First-principles data

When TaAl₃ (I4/mmm) (D022 structure, in tension along [001], other stresses relaxed) is calculated with r2SCAN meta-GGA, the transverse strain (perpendicular to the load and to [100], at 15% tensile strain) is -1.3 %.

When the reaction Rh(CH3C(O)CHC(CH2)O)(C2H4)2* → Rh(C2H4)2* + CH3C(O)CHC(CH2)O* on Rh(111) is calculated with harmonic transition-state theory on optB88-vdW//rev-vdW-DF2 (remark: the same calculation in rev-vdW-DF2 missed its lab check on barriers), the log10 of the forward rate constant in s⁻¹ (200 °C) is 9.7, the log10 of the forward rate constant in s⁻¹ (300 °C) is 10.4, the log10 of the forward rate constant in s⁻¹ (400 °C) is 10.9 and the log10 of the backward rate constant in s⁻¹ (300 °C, per site at unit coverages) is 9.4.

When the reaction Al(Me-amd)(C2H5)2* → Al(C2H5)2* + Me-amd* on Al/Sc-terminated Al3Sc(111) (Me-amd: N,N'-dimethylacetamidinate) is calculated with harmonic transition-state theory on RPBE//rev-vdW-DF2 (remark: the reactant is unbound in this method, so this means little), the log10 of the forward rate constant in s⁻¹ (200 °C) is 12.1, the log10 of the forward rate constant in s⁻¹ (300 °C) is 12.3 and the log10 of the forward rate constant in s⁻¹ (400 °C) is 12.4.

We ran r²SCAN+rVV10//rev-vdW-DF2 on SiBrCH3 adsorbed on Si-terminated HfSi(210) (axes b < c < a) (remark: the same calculation in rev-vdW-DF2 missed its lab check; some starts fell apart, so it may be short-lived) and found that its formation energy (against CH4(g), SiH4(g), HBr(g) and H2(g)) is -1.72 eV.

We ran r²SCAN+rVV10 on an α-In₂Se₃-type Ga₂Se₃ monolayer (at +1% biaxial strain, uniform polarization reversal at fixed lattice, starting with the fourfold metal below and sixfold above, s is the path length over all atoms) (remark: not checked against measurements) and found that its energy relative to the start at s = 0.29 Å is 4.6 meV per 5-atom cell, its energy relative to the start at s = 0.5 Å is 11.3 meV per 5-atom cell, its energy relative to the start at s = 0.74 Å is 20.8 meV per 5-atom cell, its energy relative to the start at s = 0.98 Å is 28.6 meV per 5-atom cell, its energy relative to the start at s = 1.23 Å is 30.8 meV per 5-atom cell and its energy relative to the start at s = 1.59 Å is 26.5 meV per 5-atom cell.

When anatase TiO2 with 4 Ga for Ti and 4 Sb for Ti in 8 formula units (lowest arrangement found, stress-free, space group P2/c, the ideal anatase cell's axes a ≤ b) is calculated with PBEsol on r²SCAN+rVV10 geometries (remark: not checked against measurements), the mean Born effective charge of O along a is -2.04 e, the mean Born effective charge of O along b is -2.04 e and the mean Born effective charge of O along c is -2.01 e.

When the reaction Si-H + H2 → Si-H + H2 of one molecule with one Si-H bond in amorphous SiC:H with a hydrogen content of 42 at.% (simulation cell Si₄₀C₄₄H₆₀) (at one 1.49 Å bond picked for a low transition state, with the attacked Si bonded to 1 H and 3 C, and the leaving H to 1 Si, at the transition state) is calculated with r²SCAN+rVV10 (remark: the glass is a bond-switching model; other bonds change too), the Bader charge of the attacked Si is 2.77 e, the Bader charge of the leaving H is -0.33 e, the Bader charge of the molecule's attacking H is -0.51 e and the Bader charge of the transferred H is 0.06 e.

We ran RPBE on PtAg₃ (Pm3̄m) and found that its lattice constant a is 4.138 Å.

When the gas-phase DEA reaction SiHI₂ + e⁻ → SiI₂ + H⁻ is calculated with PBE0-D3(BJ)//ωB97X-D3(BJ) (remark: not checked against measurements), the thermochemical threshold energy at 0 K is 1.57 eV.

We ran r2SCAN meta-GGA on the Al₃Sc(111)/O-terminated α-quartz SiO₂(0001) coincidence interface with Mn substituted on Sc sites (substituting on the most compressed Sc site, one solute atom per 0.87 nm², matched at 3:4 surface cells, rotated by 30°, SiO2 strained by 1.7% and 1.7%) (remark: not checked against measurements; an idealized interface, with no sites tried inside the SiO2; the partner has distorted; a lower structure may exist; the solute relaxes over 1 Å off that site) and found that its segregation energy from a substitutional site in bulk Al3Sc (negative if bound) is -0.05 eV.

When the reaction PhCOOH → C7H5O2* + H* (by O-H scission, opening one of the surface's Si-O bonds; PhCOOH = benzoic acid) on methylated amorphous SiO₂ with 2.8 Si-CH₃/nm² and 1.4 OH/nm² (model of SiOCH) (1.45 nm² cell) is calculated with HSE06-D3(BJ)//r²SCAN+rVV10 (remark: r2SCAN+rVV10 missed its lab check on barriers; one patch of a glass that a learned potential made; the slab may have a lower form), the activation barrier (from the adsorbed state) is 1.76 eV and the transition-state energy (relative to the separated reactants) is 0.82 eV.

We ran r²SCAN with a full core hole on an O atom (neighbours Zn at 1.99 Å (which has 4 O), In at 2.12 Å (5 O), In at 2.16 Å (5 O)) in amorphous In-Ga-Zn oxide (In:Ga:Zn = 5:1:6) (defect-free, quenched sample 2, 1 eV broadening, energy scale calibrated to ZnO's measured peak) (remark: not checked against measurements; a learned potential made the glass) and found that its peak cross-section of the O K-edge absorption (1st of 4 peaks) is 0.97 Mb, its peak cross-section of the O K-edge absorption (2nd of 4 peaks) is 0.66 Mb, its peak cross-section of the O K-edge absorption (3rd of 4 peaks) is 0.68 Mb and its peak cross-section of the O K-edge absorption (4th of 4 peaks) is 0.46 Mb.